Simulation summary

[PBEsol] rutile phase of TiO2, (100) film at +0.5% biaxial strain, space group C2, the ideal rutile cell's axes (remark: not checked against measurements; its symmetry isn't settled; undoped rutile TiO2 comes out much too soft): average polar displacement of Ti along a = 0.000 Å, mean Ti polar displacement along the b axis = 0.000 Å, c component of the average Ti polar displacement = 0.001 Å, ionic dipole moment per unit volume from formal charges = 0.2 μC/cm2
[r²SCAN+rVV10] In-doped, O-deficient anatase TiO2 (2 In_Ti + 1 V_O in 8 f.u.), lowest arrangement found, stress-free, space group P1, the ideal anatase cell's axes a ≤ b (remark: not checked against measurements; the anatase cell is probably only metastable; the anatase cell is partly reconstructed; an anion lies between two sites, so this means little; includes local shifts around the defects): average polar displacement of Ti along a = 0.064 Å, mean Ti polar displacement along the b axis = 0.001 Å, c component of the average Ti polar displacement = 0.086 Å, ionic dipole moment per unit volume from formal charges = 13.4 μC/cm2
[LDA] oxygen-deficient Al-doped rutile TiO2 (2 Ti-site Al and 1 O vacancy in 16 f.u.), lowest arrangement found, (110) film strained 50% of the way to the lattice of IrO2, space group Cm, the ideal rutile cell's axes a ≤ b (remark: not checked against measurements; the rutile cell can't hold a distortion that may lower it; for one orientation of the dopants; undoped rutile TiO2 comes out much too soft; includes local shifts around the defects): average polar displacement of Ti along a = 0.038 Å, mean Ti polar displacement along the b axis = 0.038 Å, c component of the average Ti polar displacement = 0.075 Å
[r²SCAN+rVV10] Be-doped, O-deficient anatase TiO2 (1 Be_Ti + 1 V_O in 12 f.u.), lowest arrangement found, stress-free, space group Cm, the ideal anatase cell's axes a ≤ b (remark: not checked against measurements; includes local shifts around the defects): average polar displacement of Ti along a = 0.000 Å, mean Ti polar displacement along the b axis = 0.064 Å, c component of the average Ti polar displacement = 0.028 Å, ionic dipole moment per unit volume from formal charges = 8.4 μC/cm2
[LDA] rutile TiO2 codoped with 1 Bi_Ti and 1 F_O per 8 f.u., lowest arrangement found, stress-free, space group Cm, the ideal rutile cell's axes a ≤ b (remark: not checked against measurements; undoped rutile TiO2 comes out much too soft; includes local shifts around the defects): average polar displacement of Ti along a = 0.017 Å, mean Ti polar displacement along the b axis = 0.017 Å, c component of the average Ti polar displacement = 0.002 Å, ionic dipole moment per unit volume from formal charges = 2.7 μC/cm2
[PBEsol] perovskite SrTiO3 with 1 Sr replaced by Ba in a supercell of 4 formula units, (001) film at +3% biaxial strain, space group Pm, pseudocubic axes a ≤ b (remark: not checked against measurements; for one orientation of the dopants; omits the quantum motion that keeps real SrTiO3 non-polar; includes local shifts around the defects): average polar displacement of Ti along a = 0.158 Å, mean Ti polar displacement along the b axis = 0.158 Å, c component of the average Ti polar displacement = 0.000 Å
[r²SCAN+rVV10] rutile TiO2 codoped with 1 In_Ti and 1 Cl_O per 8 f.u., lowest arrangement found, stress-free, space group Cm, the ideal rutile cell's axes a ≤ b (remark: not checked against measurements; undoped rutile TiO2 comes out much too soft; includes local shifts around the defects): average polar displacement of Ti along a = 0.085 Å, mean Ti polar displacement along the b axis = 0.078 Å, c component of the average Ti polar displacement = 0.000 Å
[r²SCAN+rVV10] tantalum-doped, titanium-deficient rutile TiO2 (4 Ta_Ti and 1 Ti vacancy per 12-formula-unit supercell), lowest arrangement found, stress-free, space group Pm, the ideal rutile cell's axes a ≤ b (remark: not checked against measurements; the rutile cell can't hold a distortion that may lower it; functionals disagree on whether it's polar; undoped rutile TiO2 comes out much too soft; includes local shifts around the defects): average polar displacement of Ti along a = 0.002 Å, mean Ti polar displacement along the b axis = 0.003 Å, c component of the average Ti polar displacement = 0.000 Å, ionic dipole moment per unit volume from formal charges = 0.4 μC/cm2
[LDA] rutile TiO2 supercell (8 formula units) with 1 Al and 1 Ta substituting for Ti atoms, lowest arrangement found, (110) film at +2% biaxial strain, space group P1, the ideal rutile cell's axes a ≤ b (remark: not checked against measurements; for one orientation of the dopants; undoped rutile TiO2 comes out much too soft; includes local shifts around the defects): average polar displacement of Ti along a = 0.027 Å, mean Ti polar displacement along the b axis = 0.046 Å, c component of the average Ti polar displacement = 0.050 Å
[PBEsol] coherent, periodic (001) multilayer of perovskite-phase SrTiO3 and CaHfO3, 1 and 1 cation planes in turn, stress-free, space group Pc, pseudocubic axes a ≤ b (remark: not checked against measurements; omits the quantum motion that keeps real SrTiO3 non-polar): average polar displacement of Ti along a = 0.115 Å, mean Ti polar displacement along the b axis = 0.115 Å, c component of the average Ti polar displacement = 0.078 Å
[r²SCAN+rVV10] rutile TiO2 with 1 Ti replaced by Zr in a supercell of 8 formula units, (110) film clamped to the lattice of MoO2, space group Cm, the ideal rutile cell's axes a ≤ b (remark: not checked against measurements; for one orientation of the dopants; undoped rutile TiO2 comes out much too soft; includes local shifts around the defects): average polar displacement of Ti along a = 0.032 Å, mean Ti polar displacement along the b axis = 0.032 Å, c component of the average Ti polar displacement = 0.002 Å
[PBEsol] oxygen-deficient Al-doped rutile TiO2 (2 Ti-site Al and 1 O vacancy in 8 f.u.), lowest arrangement found, (110) film at -2% biaxial strain, space group Cm, the ideal rutile cell's axes a ≤ b (remark: not checked against measurements; undoped rutile TiO2 comes out much too soft; includes local shifts around the defects): average polar displacement of Ti along a = 0.064 Å, mean Ti polar displacement along the b axis = 0.064 Å, c component of the average Ti polar displacement = 0.036 Å, ionic dipole moment per unit volume from formal charges = 18.5 μC/cm2
[LDA] Ruddlesden-Popper Sr3Ti2O7 in which La occupies 1 of the Sr sites and Al occupies 1 of the Ti sites in each 2-formula-unit cell, lowest arrangement found, stress-free, space group Pm, the ideal Ruddlesden-Popper cell's axes a ≤ b (remark: not checked against measurements; functionals disagree on whether it's polar; its symmetry isn't settled; includes local shifts around the defects): average polar displacement of Ti along a = 0.000 Å, mean Ti polar displacement along the b axis = 0.000 Å, c component of the average Ti polar displacement = 0.008 Å, ionic dipole moment per unit volume from formal charges = 0.1 μC/cm2
[PBEsol] perovskite CaTiO3 with 3 La for Ca and 3 Al for Ti in 8 formula units, one quasi-random cell, stress-free, space group P1, pseudocubic axes a ≤ b ≤ c (remark: not checked against measurements; the perovskite cell's tilts and polarity may come from its cation order; includes local shifts around the defects): average polar displacement of Ti along a = 0.000 Å, mean Ti polar displacement along the b axis = 0.029 Å, c component of the average Ti polar displacement = 0.044 Å
[r²SCAN+rVV10] coherent, periodic (111) multilayer of perovskite-phase SrTiO3 and SrSnO3, 2 and 2 cation planes in turn, stress-free, space group Pc, pseudocubic axes a ≤ b ≤ c (remark: not checked against measurements; omits the quantum motion that keeps real SrTiO3 non-polar): average polar displacement of Ti along a = 0.010 Å, mean Ti polar displacement along the b axis = 0.003 Å, c component of the average Ti polar displacement = 0.003 Å, ionic dipole moment per unit volume from formal charges = 0.2 μC/cm2
[r²SCAN+rVV10] oxygen-deficient Al-doped rutile TiO2 (2 Ti-site Al and 1 O vacancy in 16 f.u.), lowest arrangement found, (001) film at -1% biaxial strain, space group Fmm2, the ideal rutile cell's axes a ≤ b (remark: not checked against measurements; the rutile cell can't hold a distortion that may lower it; functionals disagree on whether it's polar; undoped rutile TiO2 comes out much too soft; includes local shifts around the defects): average polar displacement of Ti along a = 0.033 Å, mean Ti polar displacement along the b axis = 0.033 Å, c component of the average Ti polar displacement = 0.000 Å
[LDA] rutile TiO2 with 1 Ti replaced by Hf in a supercell of 8 formula units, (110) film clamped to the lattice of RuO2, space group P1, the ideal rutile cell's axes a ≤ b (remark: not checked against measurements; functionals disagree on how polar it is; for one orientation of the dopants; undoped rutile TiO2 comes out much too soft; includes local shifts around the defects): average polar displacement of Ti along a = 0.014 Å, mean Ti polar displacement along the b axis = 0.010 Å, c component of the average Ti polar displacement = 0.007 Å
[LDA] rutile TiO2 with 1 Ti replaced by Zr in a supercell of 8 formula units, (001) film at -2% biaxial strain, space group C2, the ideal rutile cell's axes a ≤ b (remark: not checked against measurements; functionals disagree on whether it's polar; undoped rutile TiO2 comes out much too soft; includes local shifts around the defects): average polar displacement of Ti along a = 0.005 Å, mean Ti polar displacement along the b axis = 0.005 Å, c component of the average Ti polar displacement = 0.000 Å
[r²SCAN+rVV10] layered perovskite Sr2TiO4 (Ruddlesden-Popper type) with Ca occupying 1 of the Sr sites in every 4 formula units, stress-free, space group Cm, the ideal Ruddlesden-Popper cell's axes a ≤ b (remark: not checked against measurements; includes local shifts around the defects): average polar displacement of Ti along a = 0.000 Å, mean Ti polar displacement along the b axis = 0.022 Å, c component of the average Ti polar displacement = 0.006 Å
[PBEsol] Te-substituted anatase TiO2 (1 Te on Ti sites per 8 formula units), stress-free, space group Cm, the ideal anatase cell's axes a ≤ b (remark: not checked against measurements; functionals disagree on whether it's polar; includes local shifts around the defects): average polar displacement of Ti along a = 0.000 Å, mean Ti polar displacement along the b axis = 0.027 Å, c component of the average Ti polar displacement = 0.003 Å
[PBEsol] anatase TiO2 with 2 In for Ti and 2 interstitial Li in 8 formula units, lowest arrangement found, stress-free, space group P1, the ideal anatase cell's axes a ≤ b (remark: not checked against measurements; includes local shifts around the defects): average polar displacement of Ti along a = 0.002 Å, mean Ti polar displacement along the b axis = 0.001 Å, c component of the average Ti polar displacement = 0.022 Å, ionic dipole moment per unit volume from formal charges = 6.2 μC/cm2
[r²SCAN+rVV10] oxygen-deficient Al-doped rutile TiO2 (2 Ti-site Al and 1 O vacancy in 16 f.u.), lowest arrangement found, (110) film strained 50% of the way to the lattice of MoO2, space group Cm, the ideal rutile cell's axes a ≤ b (remark: not checked against measurements; the rutile cell can't hold a distortion that may lower it; for one orientation of the dopants; undoped rutile TiO2 comes out much too soft; includes local shifts around the defects): average polar displacement of Ti along a = 0.036 Å, mean Ti polar displacement along the b axis = 0.036 Å, c component of the average Ti polar displacement = 0.019 Å
[PBEsol] Mg/F co-substituted anatase TiO2 with 1 Mg on the Ti sublattice and 2 F on the O sublattice per 8 f.u., lowest arrangement found, stress-free, space group Cm, the ideal anatase cell's axes a ≤ b (remark: not checked against measurements; includes local shifts around the defects): average polar displacement of Ti along a = 0.019 Å, mean Ti polar displacement along the b axis = 0.000 Å, c component of the average Ti polar displacement = 0.054 Å, ionic dipole moment per unit volume from formal charges = 9.0 μC/cm2
[LDA] perovskite SrTiO3 with 1 Ti replaced by Hf in a supercell of 4 formula units, (110) film at +2% biaxial strain, space group P1, pseudocubic axes a ≤ b (remark: not checked against measurements; for one orientation of the dopants; omits the quantum motion that keeps real SrTiO3 non-polar; includes local shifts around the defects): average polar displacement of Ti along a = 0.036 Å, mean Ti polar displacement along the b axis = 0.048 Å, c component of the average Ti polar displacement = 0.095 Å